MnFe₂Co [Cmmm] ((100) in-plane biaxial strain of +4.5%) was studied in SCAN, where its magnetization M equals 2.18 μB per atom.

Within PET-OMat-S (machine-learned potential), Au₃In [Fm-3m] (remark: without LO-TO splitting) is found to have a highest optical phonon frequency at Γ of 116 cm^-1.

Within PBE+D3(BJ), ordered WS₀.₇₅Se₁.₂₅ [Cm] (uniaxially strained by +3% along [010], zero transverse strain) is found to have a calculated band gap Eg of 0.80 eV.

Within PBE+D4, CaMg2As2 [P-3m1] (+1.6% biaxial strain in the (0001) plane, other dimensions held) (remark: doubtful: the cell isn't fully relaxed) is found to have a strain energy per atom of 3.740 meV per atom and an average in-plane stress (σxx + σyy)/2 (tensile > 0) of 2.213 GPa.

beta-SiC (uniaxially strained by +2% along [001], zero transverse strain) was studied in DFT-PBE, where its lowest zone-centre optic mode frequency (negative when imaginary) equals 757.2 cm^-1.

Na₂HCl [R-3m] ((0001) in-plane biaxial strain of +2%) was studied in DFT-PBEsol (remark: without LO-TO splitting), where its highest optical phonon frequency at Γ equals 639 cm^-1.

B20 RuGe [P2₁3] ((001) in-plane biaxial strain of -1.5%) was studied in MACE-MPA-0+D3(BJ) (machine-learned potential), where its lowest zone-centre optic mode frequency (negative when imaginary) equals 119.4 cm^-1.

Within DFT-r2SCAN, PtCoIr₂O₆ [P2/m] is found to have a magnetization M of 0.01 μB per atom.

Within r²SCAN+D3(BJ), GaBNAs [P-6m2] is found to have a cell parameter a of 3.267 angstrom, a unit-cell edge length c of 7.573 angstrom, a ρ of 4.019 g/cm³, a mean nearest-neighbour distance of 1.886 angstrom, a distance from boron to the closest atom in its first coordination shell of 1.886 angstrom and a distance from boron to the furthest atom in its first coordination sphere of 1.886 angstrom.

Within GW (G0W0 from PBEsol), ordered Ge₀.₅Si₀.₅O₂ [Cmmm] (keeping the SnSiO₄ lattice) is found to have a calculated smallest direct gap of 3.071 eV.

Pb2SSe [P2/m] was studied in PET-MAD-S 1.6 (machine-learned potential) (remark: without LO-TO splitting), where its highest optical phonon frequency at Γ equals 201 cm^-1.

Within r²SCAN+rVV10, ordered Mg₀.₅Cd₀.₅S [I-42d] is found to have a calculated smallest direct gap of 2.711 eV.